Calculated properties

When the reaction TiNI2* + H* → TiNI* + HI* on the N/Ti-terminated TiN(100) surface is calculated with harmonic transition-state theory on r2SCAN+rVV10//rev-vdW-DF2 (remark: the same calculation in rev-vdW-DF2 missed its lab check on barriers; only an estimate, as no saddle converged), the log10 of the forward rate constant in s⁻¹ (200 °C, per site at unit coverages) is -12.2, the log10 of the forward rate constant in s⁻¹ (300 °C, per site at unit coverages) is -7.5 and the log10 of the forward rate constant in s⁻¹ (400 °C, per site at unit coverages) is -4.2. When AlH2I(ads) → AlH2(ads) + I(ads) on Al-terminated Al3Ti(110) is calculated with harmonic transition-state theory on rev-vdW-DF2 (remark: this method missed its lab check on barriers), the log10 of the forward rate constant in s⁻¹ (200 °C) is 10.7, the log10 of the forward rate constant in s⁻¹ (300 °C) is 11.1, the log10 of the forward rate constant in s⁻¹ (400 °C) is 11.4, the log10 of the backward rate constant in s⁻¹ (300 °C, per site at unit coverages) is 11.9 and the log10 of the reaction probability per collision from the gas (300 °C) is 0.0. We ran harmonic transition-state theory on rev-vdW-DF2 on the reaction CH3CHC(C)O* + O* → CH2CHC(C)O* + OH* on Ru(10-15) (remark: this method missed its lab check on barriers) and found that its log10 of the forward rate constant in s⁻¹ (200 °C, per site at unit coverages) is -3.6, its log10 of the forward rate constant in s⁻¹ (300 °C, per site at unit coverages) is -0.8, its log10 of the forward rate constant in s⁻¹ (400 °C, per site at unit coverages) is 1.1 and its log10 of the backward rate constant in s⁻¹ (300 °C, per site at unit coverages) is 0.2. When *CH3CHCHC → *CH3CCHC + *H on theta-CuAl2(001) (Al-terminated) is calculated with harmonic transition-state theory on rev-vdW-DF2 (remark: this method missed its lab check on barriers), the log10 of the forward rate constant in s⁻¹ (200 °C) is 1.0, the log10 of the forward rate constant in s⁻¹ (300 °C) is 3.1 and the log10 of the forward rate constant in s⁻¹ (400 °C) is 4.6. We ran harmonic transition-state theory on rev-vdW-DF2 on CH3CHCH2(ads) → CH3CHCH(ads) + H(ads) on Si-terminated NiSi2(111) (remark: this method missed its lab check on barriers) and found that its log10 of the forward rate constant in s⁻¹ (200 °C) is 0.4, its log10 of the forward rate constant in s⁻¹ (300 °C) is 2.6, its log10 of the forward rate constant in s⁻¹ (400 °C) is 4.2, its log10 of the backward rate constant in s⁻¹ (300 °C, per site at unit coverages) is 3.0 and its log10 of the reaction probability per collision from the gas (300 °C) is -6.4. When the loss of one F atom from adsorbed CF3C(O)O to the Cu(111) surface, leaving CF2C(O)O* and F* is calculated with harmonic transition-state theory on optB88-vdW//rev-vdW-DF2 (remark: the same calculation in rev-vdW-DF2 missed its lab check on barriers), the log10 of the forward rate constant in s⁻¹ (200 °C) is 0.1, the log10 of the forward rate constant in s⁻¹ (300 °C) is 2.4, the log10 of the forward rate constant in s⁻¹ (400 °C) is 4.1 and the log10 of the backward rate constant in s⁻¹ (300 °C, per site at unit coverages) is 8.3. When the reaction Ir(C2H4)Cl2* → IrCl2* + C2H4* on Ir(111) is calculated with harmonic transition-state theory on r2SCAN+rVV10//rev-vdW-DF2 (remark: the same calculation in rev-vdW-DF2 missed its lab check on barriers), the log10 of the forward rate constant in s⁻¹ (200 °C) is 7.8, the log10 of the forward rate constant in s⁻¹ (300 °C) is 8.6 and the log10 of the forward rate constant in s⁻¹ (400 °C) is 9.2. When HCO* → CH* + O* on Rh(111) already carrying 4.0 × 10¹⁴ C adatoms/cm² (supercell area of 1.01 nm²) is calculated with harmonic transition-state theory on optB88-vdW//rev-vdW-DF2 (remark: the same calculation in rev-vdW-DF2 missed its lab check on clean surfaces' barriers; the layer rearranges into a higher form than its reference, and a lower one may exist), the log10 of the forward rate constant in s⁻¹ (200 °C) is -3.5, the log10 of the forward rate constant in s⁻¹ (300 °C) is -0.6, the log10 of the forward rate constant in s⁻¹ (400 °C) is 1.4 and the log10 of the backward rate constant in s⁻¹ (300 °C, per site at unit coverages) is -0.2. When the dissociation of adsorbed CH3CH(CH3)NHCCH into adsorbed CH3CH(CH3)NCCH and H on the Co/Si-terminated CoSi(100) surface is calculated with harmonic transition-state theory on RPBE//rev-vdW-DF2, the log10 of the forward rate constant in s⁻¹ (200 °C) is 3.9, the log10 of the forward rate constant in s⁻¹ (300 °C) is 5.5, the log10 of the forward rate constant in s⁻¹ (400 °C) is 6.7, the log10 of the backward rate constant in s⁻¹ (300 °C, per site at unit coverages) is 8.2 and the log10 of the reaction probability per collision from the gas (300 °C) is 0.0. We ran harmonic transition-state theory on RPBE//rev-vdW-DF2 on AlH(CH3)2F* + RhF5* → Rh(CH3)F5* + AlH(CH3)F* on RhAl(110) (Al/Rh termination) (remark: a pose with a barely broken bond is lower; only an estimate, as no saddle converged) and found that its log10 of the forward rate constant in s⁻¹ (200 °C, per site at unit coverages) is -5.0, its log10 of the forward rate constant in s⁻¹ (300 °C, per site at unit coverages) is -2.1 and its log10 of the forward rate constant in s⁻¹ (400 °C, per site at unit coverages) is -0.1. When C–H bond cleavage in adsorbed cyclopentadiene to give adsorbed Cp and H on Al/Ir-terminated IrAl(110) is calculated with harmonic transition-state theory on rev-vdW-DF2 (remark: this method missed its lab check on barriers), the log10 of the forward rate constant in s⁻¹ (200 °C) is 3.8, the log10 of the forward rate constant in s⁻¹ (300 °C) is 5.5, the log10 of the forward rate constant in s⁻¹ (400 °C) is 6.6, the log10 of the backward rate constant in s⁻¹ (300 °C, per site at unit coverages) is 4.6 and the log10 of the reaction probability per collision from the gas (300 °C) is 0.0. We ran harmonic transition-state theory on optB88-vdW//rev-vdW-DF2 on the reaction Ni(tmeda)Cl2* + SiCl3* → Ni(tmeda)Cl* + SiCl4* on Ni/Si-terminated NiSi(111) (tmeda: tetramethylethylenediamine) (remark: the same calculation in rev-vdW-DF2 missed its lab check on barriers; the path may rise further; only an estimate, as no saddle converged) and found that its log10 of the forward rate constant in s⁻¹ (200 °C, per site at unit coverages) is 6.3, its log10 of the forward rate constant in s⁻¹ (300 °C, per site at unit coverages) is 7.3, its log10 of the forward rate constant in s⁻¹ (400 °C, per site at unit coverages) is 7.9 and its log10 of the backward rate constant in s⁻¹ (300 °C, per site at unit coverages) is 4.7.